Q: What does DD-RSH-CAM give for Sn on Se's site in cristobalite-like GeSe2 in I-42d?
A: The d_min(Sn–Se), q = +4 is 2.80 Å and the tin displacement from the lattice site in the +4 charge state is 1.56 Å.